Computed values

At the HSE06 hybrid DFT level, a random alloy of Sc0.938In0.062N [Fm-3m] shows a theoretical band gap of 1.22 eV.

At the r²SCAN with HSE06 band edges level, a Li interstitial defect (Liᵢ) in β-sodium tetrahydridoborate [P4₂/nmc] (remark: further charges may be stable) shows a zero phonon line (hole capture at charge 0) of 6.33 eV, a relaxation energy (hole capture at charge 0) of 1.44 eV, a mean phonon energy (hole capture at charge 0) of 51 meV, a lower bound on the Huang Rhys factor (hole capture at charge 0) of 28.1, a classical barrier to nonradiative capture (hole capture at charge 0) of 4.16 eV and an emission peak if radiative (hole capture at charge 0) of 4.89 eV.

At the r²SCAN+rVV10 level, a (1 1 0)-oriented surface of palladium ditelluride [Cmce] (terminated by Te over Pd) shows a work function of 4.83 eV.

At the PBE0 level, a Ti–vacancy defect pair (TiHf–VHf) in hafnium dioxide [Pca2₁] (remark: Ti_Hf–v_Hf(+2) can rearrange into a lower defect; the host may rearrange around Ti_Hf–v_Hf(+2); Ti_Hf–v_Hf can rearrange into a lower defect; the host may rearrange around Ti_Hf(+2); v_Hf(0) can rearrange into a lower defect; the host may rearrange around v_Hf(0); v_Hf can rearrange into a lower defect) shows a binding energy (positive if they attract) (Ti_Hf(+2) + v_Hf(0) → Ti_Hf–v_Hf(+2)) of 0.62 eV.